First-principles data

[DFT (r2SCAN)] Mg-Y-Au compound Mg2YAu2 in #139, (100) slab, 8.1 Å thick (remark: doubtful): density of states within about 0.2 eV of the Fermi energy = 0.492 states/eV per atom
[vdW-DF-C09] Au2RbAsS4 in #23 (remark: doubtful: it includes the strain energy of another functional's geometry): E_f = -0.34 eV atom⁻¹
[DFT (r2SCAN)] Na2AcBiSe4 in P2/m, neutral Bi-on-Ac antisite, 32-atom cell, from the pure elements: E_form = 4.58 eV
[hybrid DFT (HSE06)] perovskite YLaO3, Ba on the Y site (BaY), 12.5% Ba-doped: calculated width of the largest electronic gap close to EF = 3.765 eV, calculated electronic gap between occupied and empty levels = 1.871 eV, total spin magnetic moment of the cell = 1 μ_B, largest local spin magnetic moment μ_spin = 0.689 μ_B